Calculated properties

1. Hf2PtPb [P4/mmm]: GGA-PBEsol B0 143 GPa
2. PdPt5B4 [C2]: GGA-PBEsol B0 254 GPa
3. FeCo4Ni3 [R3m]: MACE-MPA-0 (machine-learned potential) B0 190 GPa
4. Y2Co2Zn [Immm]: PET-OMat-S (machine-learned potential) B0 87 GPa
5. Rb2TlFeO4 [I-4]: MACE-MPA-0+D3(BJ) (machine-learned potential) (remark: not the ground state) B0 42 GPa
6. Au5Cu4 [I4/mmm]: SevenNet-0 (machine-learned potential) B0 141 GPa
7. RhCo [I41/amd]: PET-OMat-S (machine-learned potential) B0 70 GPa
8. ordered Cs0.5Rb0.5CaH3 [Fm-3m]: HSE06 hybrid DFT B0 25 GPa